Calculations on a surface O atom (bonded to 2 Ti, and to Si of the adsorbate; 0.2 Å above the adsorbate-free surface's top heavy atom) beside reacted SiH2I2 (split into H2ISi (on O and Ti) and I (on Ti)) on bare anatase TiO2(101) (coverage 0.86 per nm²) with r2SCAN+rVV10 (remark: other products may be lower) yield a distance from O to its nearest bonded Ti neighbour of 2.03 Å, a longest O–Ti bond length of 2.12 Å and a substrate–adsorbate bond distance d(O–Si) of 1.63 Å.